First-principles data

Task: estimate the r2SCAN meta-GGA result for a Te substitutional on S in Ag2Al2SSe3 (C2) (1-in-4 replacement).
Answer: computed widest band gap in the vicinity of the Fermi level 1.775 eV and computed energy gap between occupied and unoccupied states 1.775 eV

Task: estimate the r2SCAN meta-GGA result for Cd5HgS3Se3 (Cm).
Answer: density 5.561 g/cm³, average nearest-neighbor distance 2.577 Å, cell length a 7.370 Å, b-axis lattice constant 12.76 Å, unit cell dimension c 7.378 Å and angle between the a and c axes of the conventional cell 109.5 °